Calculated properties

Mo3Si (Pm-3n, cubic), substitutional Re impurity at the Si site (Re(Si)) / PBEsol on r²SCAN geometries (remark: not checked against measurements) / defect formation energy of dissolved Re, chemical potentials fixed by bulk Re and bulk Si: 2.18 eV
IrO2 (P42/mnm, tetragonal), substitutional Zr impurity at the Ir site (Zr(Ir)), element-rich limits at μi = μi(pure element) or where a vacancy formation energy reaches zero, other compounds neglected / PBEsol on r²SCAN geometries (remark: not checked against measurements) / solution energy of Zr under Ir-rich conditions, relative to bulk Zr: -6.63 eV / solution energy of Zr under O-rich conditions, relative to bulk Zr: -9.28 eV
Ni3Si (Pm-3m, cubic), I trapped at a vacancy of Si, I coordination: 12 Ni, incl. E_f(V_Si) vs. elemental Si, I source: HI, H2 released / RPBE on rescaled r²SCAN geometries (remark: not checked against measurements) / heat of solution without zero-point correction: 4.58 eV / solution energy E_sol with r²SCAN ZPE: 4.60 eV
Nb4N3 (I4/mmm), Zr on Nb's site, the lowest of the inequivalent sites / RPBE on r²SCAN geometries (remark: not checked against measurements) / defect formation energy of dissolved Zr, chemical potentials fixed by bulk Zr and bulk Nb: -1.05 eV
Rh interstitial in a-Nb2O5, in charge state +1, EF = (E_VBM + E_CBM)/2, averaged over the most favourable site per cell / r²SCAN+rVV10 on r²SCAN geometries (remark: not checked against measurements; a learned potential made the glass; the glass settled further in some cells) / solution energy with respect to elemental bulk Rh: 0.48 eV / solution energy referenced to the isolated Rh atom: -5.31 eV
NbAl3 (I4/mmm), Bi on Al's site, the lowest of the inequivalent sites, rich limits set by the pure elements or spontaneous vacancies, ignoring other compounds / DFT-r2SCAN (remark: not checked against measurements) / solution energy of Bi under Nb-rich conditions, relative to bulk Bi: 1.87 eV / solution energy of Bi under Al-rich conditions, relative to bulk Bi: 2.51 eV
Mo interstitial in a-CaMgSi2O6, in charge state +3, EF = (E_VBM + E_CBM)/2, averaged over the most favourable site per cell / HSE06 on r²SCAN geometries (remark: not checked against measurements; a learned potential made the glass) / solution energy referenced to the isolated Mo atom: -4.90 eV
Al2Pt (Fm-3m, cubic), substitutional Rh impurity at the Pt site (Rh(Pt)) / RPBE on r²SCAN geometries (remark: not checked against measurements) / defect formation energy of dissolved Rh, chemical potentials fixed by bulk Rh and bulk Pt: 0.69 eV
MoN (Pnma, orthorhombic), O trapped at a vacancy of N, O coordinated by 6 Mo and 3 N, vacancy formation energy included, O from H2O releasing H2, removed N referenced to elemental N / DFT-r2SCAN (remark: not checked against measurements; the defect's cell may have distorted, which slightly raises its energy) / heat of solution without zero-point correction: 1.03 eV / ZPE-corrected solution energy: 0.80 eV
NbSi2 (P6222, hexagonal), substitutional Mo impurity at the Nb site (Mo(Nb)), element-rich limits at μi = μi(pure element) or where a vacancy formation energy reaches zero, other compounds neglected / RPBE on r²SCAN geometries (remark: not checked against measurements) / solution energy of Mo under Nb-rich conditions, relative to bulk Mo: 0.38 eV / solution energy of Mo under Si-rich conditions, relative to bulk Mo: -1.20 eV
TiSi2 (Cmcm), interstitial C, most stable site, C taken from diamond / r²SCAN+rVV10 on rescaled r²SCAN geometries (remark: not checked against measurements) / heat of solution without zero-point correction: 2.47 eV
B interstitial in a-W4N, relaxed from the largest voids, site-averaged / RPBE on r²SCAN geometries (remark: not checked against measurements; a learned potential made the glass) / solution energy with respect to elemental bulk B: -0.03 eV
TiSi (Pnma), Ru on Si's site / PBEsol on r²SCAN geometries (remark: not checked against measurements) / defect formation energy of dissolved Ru, chemical potentials fixed by bulk Ru and bulk Si: 1.82 eV
CW2 (P-31m, trigonal), substitutional In impurity at the C site (In(C)), lowest-energy inequivalent site, rich limits bounded by the elemental phases or spontaneous vacancy formation, competing compounds not considered / RPBE on r²SCAN geometries (remark: not checked against measurements) / solution energy of In under W-rich conditions, relative to bulk In: 7.46 eV / solution energy of In under C-rich conditions, relative to bulk In: 7.56 eV
Al2Au (Fm-3m, cubic), B trapped at a vacancy of Au, B coordination: 8 Al, incl. E_f(V_Au) vs. elemental Au, B source: B2H6, H2 released / PBEsol on rescaled r²SCAN geometries (remark: not checked against measurements) / heat of solution without zero-point correction: 2.16 eV / solution energy E_sol with r²SCAN ZPE: 1.79 eV
Si3Ti5 (P63/mcm, hexagonal), Cd in an interstitial position (Cd(i)) / optB86b-vdW on r²SCAN geometries (remark: not checked against measurements; it pushes an atom of Si off its site) / Cd defect formation energy (reference: elemental bulk Cd): 2.23 eV
an extra W atom in hydrogenated amorphous silicon nitride (SiN:H) with 20% H, charge 0, mean over cells' lowest sites / PBEsol on r²SCAN geometries (remark: not checked against measurements; the glass is a bond-switching model) / solution energy with respect to elemental bulk W: 2.32 eV / solution energy referenced to the isolated W atom: -6.82 eV
an extra Ru atom in amorphous Sc2O3, charge 0, mean over cells' lowest sites / HSE06 on r²SCAN geometries (remark: not checked against measurements; a learned potential made the glass) / solution energy referenced to the isolated Ru atom: -2.10 eV
NZr (Fm-3m, cubic), substitutional Pd impurity at the Zr site (Pd(Zr)) / PBEsol on r²SCAN geometries (remark: not checked against measurements) / defect formation energy of dissolved Pd, chemical potentials fixed by bulk Pd and bulk Zr: 4.80 eV
CoSi2 (Fm-3m, cubic), substitutional Hf impurity at the Co site (Hf(Co)) / DFT-r2SCAN (remark: not checked against measurements) / defect formation energy of dissolved Hf, chemical potentials fixed by bulk Hf and bulk Co: 3.01 eV
AlOs (Pm-3m, cubic), substitutional Au impurity at the Os site (Au(Os)) / RPBE on r²SCAN geometries (remark: not checked against measurements) / defect formation energy of dissolved Au, chemical potentials fixed by bulk Au and bulk Os: -0.18 eV
CTi (Fm-3m, cubic), substitutional Cr impurity at the Ti site (Cr(Ti)), element-rich limits at μi = μi(pure element) or where a vacancy formation energy reaches zero, other compounds neglected / RPBE on r²SCAN geometries (remark: not checked against measurements) / solution energy of Cr under Ti-rich conditions, relative to bulk Cr: 0.84 eV / solution energy of Cr under C-rich conditions, relative to bulk Cr: 0.34 eV
MoSi2 (I4/mmm), Pd on Si's site, rich limits set by the pure elements or spontaneous vacancies, ignoring other compounds / PBEsol on r²SCAN geometries (remark: not checked against measurements; may not be converged with the cell's size) / solution energy of Pd under Mo-rich conditions, relative to bulk Pd: 1.28 eV / solution energy of Pd under Si-rich conditions, relative to bulk Pd: 2.19 eV
an extra Ni atom in amorphous SiO2 of low density, charge 0, mean over cells' lowest sites / HSE06 on r²SCAN geometries (remark: not checked against measurements; the glass is a bond-switching model) / solution energy referenced to the isolated Ni atom: -0.68 eV